First-principles data

## FePd2Cu in I4/mmm
PBEsol results
bulk modulus B0: 192 GPa

## Al2ZnNiIr2Zr3 in Amm2
PBEsol results
bulk modulus B0: 166 GPa

## Ni7GaAs2 (nickel gallium arsenide) in I4/mmm
PET-OMat-S (machine-learned potential) results
bulk modulus B0: 161 GPa

## Mg2AlGa3Te8 (magnesium aluminum gallium telluride) in C2
MACE-MPA-0+D3(BJ) (machine-learned potential) results
bulk modulus B0: 35 GPa

## BaLi2GeO4 in I-42m
rigid-ion Morse (force field) results
bulk modulus B0: 76 GPa

## SnGa2NiAg2La3 in Amm2
SevenNet-l3i5 (machine-learned potential) results
bulk modulus B0: 53 GPa

## Bi2Ba6K3SbO3 in C2/m
SevenNet-l3i5 (machine-learned potential) results
bulk modulus B0: 36 GPa

## Y2Pt2In3 intermetallic in C2/m
PBEsol results
bulk modulus B0: 102 GPa